Computed values

an O vacancy with added N near the interface of amorphous SiO2 on amorphous InGaZnO4, 2.2 Å into the amorphous InGaZnO4 from interface 2 | HSE06 (remark: one site in one model; the passivant doesn't stay bonded at the defect) | net spin moment (charge state +4) 1 μB | length of the N atom's shortest bond, to O (charge state +4) 1.153 Å | intrinsic atomic orbital (IAO) charge of the N atom (charge state +4) 0.15 e | largest Hirshfeld spin of one atom, on N (charge state +4) 0.59 μB
Cl-doped rutile GeO2 (P42/mnm) with 1.04% of the O sites substituted (7.5×10²⁰ cm⁻³), periodic array of neutral dopants, at the undoped r2SCAN lattice, no spin-orbit coupling | TASK on r2SCAN geometries (remark: not checked against measurements) | number of free electrons per dopant 1
hydroxylated (0001) surface of wurtzite ZnO with 5.6 bridging OH groups per nm², surface Zn atom (bonded to 3 O, and to O of the adsorbate; 1.2 Å below the adsorbate-free surface's top heavy atom) beside reacted H2O2 (split into HO2 (on Zn) and H (on O)), coverage 0.92 per nm² | HSE06 ΔSCF on r2SCAN+rVV10 geometries (remark: the slab has an unscreened polarization field; the slab's own field lowers the top's lines by roughly 0.2 eV against the substrate's; its calibration, in a metal, may not carry over; other products may be lower) | core-level Zn 2p3/2 binding energy (from the vacuum level of the adsorbate-free surface, calibrated to one measured line) 1024.23 eV
Ti (space group P63/mmc), triangular 15-atom Ti island on the (0001) surface, unreconstructed, one layer high on the crystal's own sites, 6×6 cell, bounded by B steps (triangular microfacets) | PBEsol | work function 3.7 eV
gallium zinc oxide (amorphous, 1 Ga per 1 Zn), Ga atom (bonded to 4 O; 3.89 Å from the defect) at interstitial H (charge -1; as H on metal; nearest metals Zn at 1.6 Å, Zn at 1.7 Å, Ga at 3.2 Å, Ga at 3.2 Å and Ga at 3.5 Å) | r²SCAN (remark: such values missed their lab check; a learned potential made the glass; usually not the lowest form at this charge; includes a lasting rearrangement of the glass) | quadrupole coupling C_Q of ⁷¹Ga 15.5 MHz | field-gradient asymmetry η 0.70
an extra Pt atom in hydrogenated amorphous silicon nitride (SiN:H) with 20% H, charge +4, Fermi level at mid-gap, mean over cells' lowest sites | r²SCAN (remark: not checked against measurements; the glass is a bond-switching model; charge or spin leaves the guest in some cells; the guest binds to a flaw of the glass in some cells) | solution energy (against bulk Pt) 9.24 eV | solution energy (against a free Pt atom) 3.57 eV
a-CaMgSi2O6, reaction Ca-O + H2 → Ca-H + H-O of one molecule with one Ca-O bond, at one 2.24 Å bond picked for a low transition state, with the attacked Ca bonded to 5 O, and the leaving O to 1 Si, 1 Mg and 1 Ca at angles of 99° and 107° to the bond | PBE0-D3(BJ) on r2SCAN+rVV10 geometries (remark: a learned potential made the glass; the attacked bond doesn't fully break) | calculated gap of the cell at Γ (at the transition state) 5.85 eV | calculated gap of the cell at Γ (in the product) 5.39 eV
bare Si(111), with adatoms and rest atoms (2×2), surface Si atom (bonded to 4 Si; 0.1 Å above the adsorbate-free surface's top heavy atom) beside reacted AlMe3 (split into C2H6Al (on Si) and CH3 (on Si)), coverage 0.65 per nm² | HSE06 ΔSCF on r2SCAN+rVV10 geometries (remark: its lab check passed, but had no case like this; the real surface's full reconstruction is left out; other products may be lower) | core-level Si 2p3/2 binding energy (from the vacuum level of the adsorbate-free surface, calibrated to one measured line) 104.54 eV | core-level Si 2p3/2 binding-energy shift (relative to the substrate's own line) 0.44 eV
a-InGaZnO4 cooled at a rate of 3 × 10¹² K/s, O atom (neighbours In at 2.08 Å (which has 5 O), In at 2.10 Å (4 O), In at 2.17 Å (6 O); 2.85 Å from the defect) at an O vacancy (charge 0; the missing O was bonded to 1 In, 1 Ga and 2 Zn; nearest metals Ga at 1.7 Å, Zn at 1.7 Å, In at 2.6 Å, Zn at 2.8 Å and Ga at 3.7 Å), 1 eV broadening, energy scale calibrated to ZnO's measured peak | LAK with a full core hole on r2SCAN geometries (remark: such values missed their lab check; a learned potential made the glass) | onset of the O K-edge absorption (where the cross-section reaches 0.25 Mb) 531.10 eV | centroid of the O K-edge absorption (over 528 to 548 eV) 538.01 eV | peak energy of the O K-edge absorption (1st of 3 peaks) 532.9 eV | peak energy of the O K-edge absorption (2nd of 3 peaks) 538.7 eV | peak energy of the O K-edge absorption (3rd of 3 peaks) 546.5 eV
180° polarization domain wall on (11-20) in wurtzite-structure Zn0.833Be0.167O, the armchair inversion boundary, one random arrangement of 240 sites | r2SCAN+rVV10 (remark: not checked against measurements) | wall energy 238 mJ/m² | mean barrier for the wall to move one step, held flat 153 mJ/m²
(101)-oriented alpha-cristobalite SiO2 with 4.9 Q3 Si-OH surface sites per nm², band of the bend of OH bonded to Si (mixed with the Si-O stretch of OH bonded to Si; motion of the slab's own bonds; the higher in wavenumber of 2 such; 4 modes per cell) at the reacting site before the step O-SiMe3* + Al2Me6 → O-Al2Me5* + SiMe4 (earlier: SiMe3(NMe2) binds at O-H and loses NMe2 as HNMe2), 1.6 nm² cell | PBEsol (remark: such values missed their lab check in r2SCAN+rVV10) | harmonic wavenumber (intensity-weighted mean) 992 cm-1
indium phosphide (InP) (space group P63mc), wurtzite structure, in tension along [2-1-10], other stresses relaxed | r²SCAN | true tensile stress (at 1% tensile strain) 0.91 GPa | true tensile stress (at 2.5% tensile strain) 2.20 GPa | true tensile stress (at 5% tensile strain) 4.17 GPa | true tensile stress (at 7.5% tensile strain) 5.89 GPa | true tensile stress (at 10% tensile strain) 7.35 GPa | true tensile stress (at 12.5% tensile strain) 8.55 GPa
boron-doped amorphous silica (4 B per 15 Si, Si30B8O72 supercell), reaction Si-O + H2 → Si-H + H-O of one molecule with one Si-O bond, at the bond with the lowest transition state found | PBE0-D3(BJ) on r2SCAN+rVV10 geometries (remark: barely checked against measurements; the glass is a bond-switching model; probably about 0.2 eV too low, to judge by coupled cluster on molecules) | activation barrier (from the molecule's lowest state beside the bond) 2.02 eV
ZB gallium arsenide, Te incorporated on the As sublattice adjacent to a vacant Ga site, net spin 1 μB at charge -1 and 0 μB at charge -2 | HSE06 (remark: from an extrapolated curve; such values missed their lab check) | relaxation energy (charge -1, from the geometry of charge -2) 0.14 eV | Huang Rhys factor (charge -1, from the geometry of charge -2) 12
gaseous MgCl(NHtBu), name: (tert-butylamido)chloromagnesium | G0W0@ωB97X-D3(BJ)//ωB97X-D3(BJ) (remark: not checked against measurements) | binding energy of occupied level 2 (counted from the highest, with levels of like energy grouped) 11.1 eV | binding energy of occupied level 3 (counted from the highest, with levels of like energy grouped) 11.2 eV | binding energy of occupied level 4 (counted from the highest, with levels of like energy grouped) 12.3 eV | binding energy of occupied level 5 (counted from the highest, with levels of like energy grouped) 12.3 eV | binding energy of occupied level 6 (counted from the highest, with levels of like energy grouped) 13.4 eV | binding energy of occupied level 7 (counted from the highest, with levels of like energy grouped) 13.5 eV
a-In–Ga–Zn–O with cation ratio In:Ga:Zn = 1:2:1, Ga atom (bonded to 4 O; 2.37 Å from the defect) at interstitial H (charge -1; as a hydroxyl; nearest metals Ga at 2.4 Å, Ga at 2.5 Å, In at 3.1 Å, Ga at 3.3 Å and Ga at 3.3 Å) | LAK on r2SCAN geometries (remark: such values missed their lab check; a learned potential made the glass; metals trap two of the electrons, and in HSE06 such forms are almost never as stable as charge +1; includes a lasting rearrangement of the glass) | quadrupole coupling C_Q of ⁷¹Ga -8.7 MHz
wurtzite Zn0.67Mg0.33O with La on 4.17% of the cation sites and compensating vacancies on 2.08% of the cation sites, stress-free, one quasi-random Zn29Mg16La2O48 cell | HSE06 (remark: not checked against measurements) | electromechanical coupling kt² 12.9 %
isolated Ga adatom on single-layer MoSe2 | transition-state theory on HSE06//r2SCAN+rVV10 with r2SCAN+rVV10's prefactor (remark: the same calculation in r2SCAN+rVV10 missed its lab check on barriers) | rate per path of hopping in the easiest direction (25 °C) 9.4e+08 s⁻¹ | rate per path of hopping in the easiest direction (100 °C) 5e+09 s⁻¹ | rate per path of hopping in the easiest direction (250 °C) 3.4e+10 s⁻¹ | rate per path of hopping in the easiest direction (400 °C) 9.9e+10 s⁻¹
amorphous In-Zn oxide (In:Zn = 1:2), O atom (neighbours Zn at 1.85 Å (which has 3 O), Zn at 1.97 Å (4 O), In at 2.11 Å (5 O), In at 2.46 Å (6 O)), defect-free, quenched sample 7, rearranged to a lower form, 1 eV broadening, energy scale calibrated to ZnO's measured peak | r2SCAN with a full core hole (remark: not checked against measurements; a learned potential made the glass) | peak cross-section of the O K-edge absorption (1st of 3 peaks) 0.76 Mb | peak cross-section of the O K-edge absorption (2nd of 3 peaks) 0.91 Mb | peak cross-section of the O K-edge absorption (3rd of 3 peaks) 0.40 Mb
the reaction SiI3OC(CH3)(CHC(CH3)(O))* → acac* + SiI3* on Co/Si-terminated CoSi2(110), acac: acetylacetonate | RPBE//rev-vdW-DF2 (remark: not checked against measurements; a lower, chelated state may have been missed) | reaction energy (each species adsorbed separately) -1.22 eV
H-covered Ge(110), neutral Ga atom on Ge's site, 1.36 nm² cell | r2SCAN+rVV10 | mean length of the Ga atom's bonds to the host (in the top atomic layer) 2.45 Å | mean length of the Ga atom's bonds to the host (in the second atomic layer) 2.44 Å | mean length of the Ga atom's bonds to the host (in the third atomic layer) 2.42 Å | mean length of the Ga atom's bonds to the host (in the fourth atomic layer) 2.42 Å | mean length of the Ga atom's bonds to the host (in the sixth atomic layer) 2.42 Å | mean length of the Ga atom's bonds to the host (in the top atomic layer, without that site's H) 2.40 Å
Ni at the Ir/SiO2 coincidence phase boundary, (111) plane of Ir against the O-terminated (0001) plane of α-quartz SiO2, one solute atom per 0.83 nm², matched at 13:4 surface cells, rotated by 13.9°, SiO2 strained by -0.4% and -0.4% | r²SCAN (remark: not checked against measurements; an idealized interface, with no sites tried inside the SiO2; the partner has distorted; may depend strongly on the coverage) | segregation energy from a substitutional site in bulk Ir (negative if bound) (most stable site) -1.31 eV
Ti(OiPr)4 adsorbed on Ge(100)-(2×1), with one Cl on each dimer atom, coverage 0.39 per nm², intact | rev-vdW-DF2//r2SCAN+rVV10 (remark: not checked against measurements) | adsorption energy (negative if bound) -0.70 eV
indium gallium oxide (amorphous, 3 In per 1 Ga), H atom (of a hydroxyl; nearest O at 0.973 and 2.40 Å; its O has In at 2.16 Å (which has 6 O), In at 2.24 Å (4 O)) at interstitial H (charge -1; as a hydroxyl; nearest metals In at 2.5 Å, Ga at 2.7 Å, In at 2.8 Å, In at 2.8 Å and In at 3.1 Å) | HSE06 on r2SCAN geometries (remark: such values missed their lab check, which had only other elements; a learned potential made the glass; metals trap two of the electrons, and in HSE06 such forms are almost never as stable as charge +1) | quadrupole coupling C_Q of ²H 0.280 MHz | field-gradient asymmetry η 0.03
O vacancy with added NH near the interface of SiO2 on the polar faces of 4H-SiC (model 3), 0.8 Å into the amorphous SiO2 from interface 1, the Si face, (0001), of 4H-SiC against SiO2 | HSE06 (remark: one site in one model; one charge is only metastable; the passivant doesn't stay bonded at the defect; this method missed its lab check) | transition level above valence band of 4H-SiC (0/-2) 3.46 eV
Au (space group Fm-3m), interstitial C next to a vacancy of Au | LAK + defect scattering theory | residual resistivity in the dilute limit 10.7 μΩ cm per at.%
a Si dangling bond (backed by one Ge, one O and one Si) near the interface of HfO2/SiO2 on Si0.75Ge0.25(001) strained to Si, 0.6 Å into the Si0.75Ge0.25 from interface 1, the upper (001) face of Si0.75Ge0.25 against SiO2, total charge 0, reaction: Si-H + H2S → Si-SH + H2 | RPBE (remark: one path at one site in one model; an end point may not be fully relaxed; the reactants have a lower arrangement; not checked against measurements) | forward barrier 3.63 eV
aqueous-phase hydrolysis of the Ge-O linkage by H3O⁺ in the Ge(OH)3-OGe(OH)3 cluster representing GeO2, 2 further explicit waters, etchant at 1 mol/L, an alternative to the lowest path found, associative path | ωB97M-V/C-PCM//B3LYP-D4 (remark: this method missed its lab check; probably too high, as the hydronium must stay beside the bond) | Gibbs energy barrier at 25 °C (largest rise from the reactants or any minimum reached first) 60.3 kJ/mol
(100)-oriented AgCl surface, reaction Ag(HCOO)* → Ag vacancy + Ag(HCOO)(g) at a top Ag atom (originally bonded to 4 Cl), 1.81 nm² cell | RPBE//r2SCAN+rVV10 (remark: not checked against measurements; the whole slab distorted, so it may not be the real surface) | desorption energy of the etch product 0.53 eV
Zn/Si co-substituted wurtzite AlN with cation-site fractions of 16.7% Zn and 16.7% Si, (0001) film at +1% biaxial strain, one quasi-random Al32Zn8Si8N48 cell, uniform polarization reversal through the layered hexagonal structure | PBEsol (remark: not checked against measurements) | switching barrier 405.4 meV per formula unit | energy of the reversed state relative to the start, with the dopants left in place 0.0 meV per formula unit | spontaneous polarization (half the charge switched along c) 132.8 μC/cm²
α-aluminum oxide (space group R-3c), Mg incorporated on the Al sublattice adjacent to Mg incorporated on the Al sublattice, charge +1, spin 3/2, about C1 symmetry, nucleus: Al with 6 O at 1.83 to 2.01 Å, 1.83 Å from the atom with the most spin, mean of 2 alike | DD-PBE0 on HSE06 geometries (remark: the ground state is unsure; the isotropic part lacks core polarization) | isotropic ²⁷Al hyperfine coupling a -8.53 MHz | axial ²⁷Al hyperfine coupling b (A∥ = a + 2b) 0.41 MHz
interstitial H near the interface of SiO2 on Si(001), 0.5 Å into the Si from interface 1, bonded to 1 O at charge +1, bonded to 1 Si at charge -1, Fermi level at the VBM of Si, against H2 molecules | r²SCAN (remark: one site in one model; its depth differs with its charge; not checked against measurements) | formation energy (charge +1) 0.92 eV | formation energy (charge -1) 1.93 eV